Simulation summary

Formula  Symmetry  Case  Functional  Remark  Result
Zn2MgN2  P-3m1, No. 164  (10-11) slab, t_film = 5.1 Å  optPBE-vdW  -  calculated band-gap energy 0.18 eV
Pd8Pt4TiZr3  I4/mmm, No. 139  -  WC  doubtful: it includes the strain energy of another functional's geometry  mixing enthalpy with respect to P4/mmm ZrPtPd2 and P4/mmm TiPtPd2 3.129 meV atom⁻¹